* W(110) (clean surface), N,N-dimethylaniline adsorbed, 1.13 nm² supercell: transition-state theory on rev-vdW-DF2//r²SCAN+rVV10 (remark: this method missed its lab check on desorption) Arrhenius activation energy of molecular desorption (250 °C) 3.29 eV, log10 of the rate constant of molecular desorption in s⁻¹ (150 °C) -18.7, log10 of the rate constant of molecular desorption in s⁻¹ (250 °C) -11.2, log10 of the rate constant of molecular desorption in s⁻¹ (350 °C) -6.1, log10 of the rate constant of molecular desorption in s⁻¹ (450 °C) -2.5
* amorphous WO3 with 4.1 OH per nm² (a model of tungsten's native oxide), HfI4 adsorbed, 1.46 nm² cell: transition-state theory on optB88-vdW//r²SCAN+rVV10 (remark: not checked against measurements; one patch of a glass that a learned potential made) Arrhenius activation energy of molecular desorption (250 °C) 1.24 eV, log10 of the rate constant of molecular desorption in s⁻¹ (150 °C) 3.0, log10 of the rate constant of molecular desorption in s⁻¹ (250 °C) 5.8, log10 of the rate constant of molecular desorption in s⁻¹ (350 °C) 7.7, log10 of the rate constant of molecular desorption in s⁻¹ (450 °C) 9.1
* amorphous HfO<sub>2</sub> surface with an OH density of 6.7 nm⁻², (cyclopentadienyl)trimethoxohafnium adsorbed on a full inhibitor layer of bis(dimethylamino)dimethylsilane (bound by SiMe2(NMe2)2 + H* → SiC4H12N* + C2H7N; 1.7 per nm²), less one molecule per cell,, 1.19 nm² supercell: transition-state theory on rev-vdW-DF2//r²SCAN+rVV10 (remark: not checked against measurements; one patch of a glass that a learned potential made; with estimated vibrations) Arrhenius activation energy of molecular desorption (250 °C) 1.49 eV, log10 of the rate constant of molecular desorption in s⁻¹ (150 °C) 6.3, log10 of the rate constant of molecular desorption in s⁻¹ (250 °C) 9.7, log10 of the rate constant of molecular desorption in s⁻¹ (350 °C) 12.0
* Ru(0001) (clean surface), (1-ethyl-1,4-cyclohexadiene)(ethylbenzene)ruthenium adsorbed on a full inhibitor layer of butanal (bound by butanal → C4H7O* + ½ H2; 3.8 per nm²), less one molecule per cell,, 1.57 nm² supercell: transition-state theory on rev-vdW-DF2//r²SCAN+rVV10 (remark: not checked against measurements; with estimated vibrations) Arrhenius activation energy of molecular desorption (250 °C) 0.66 eV, log10 of the rate constant of molecular desorption in s⁻¹ (150 °C) 11.2, log10 of the rate constant of molecular desorption in s⁻¹ (250 °C) 12.7